Calculated properties

With r2SCAN+rVV10, we obtain for an α-In2Se3-type monolayer of In2SSe2 (Se-In-S-In-Se from the bottom) (uniform polarization reversal at fixed lattice, starting with the fourfold metal below and sixfold above, s is the path length over all atoms) (remark: not checked against measurements) a height of the middle anion above the metals' mean at s = 0.3 Å of 0.39 Å, a height of the middle anion above the metals' mean at s = 0.6 Å of 0.37 Å, a height of the middle anion above the metals' mean at s = 0.9 Å of 0.34 Å, a height of the middle anion above the metals' mean at s = 1.21 Å of 0.28 Å, a height of the middle anion above the metals' mean at s = 1.52 Å of 0.22 Å and a height of the middle anion above the metals' mean at s = 1.86 Å of 0.15 Å.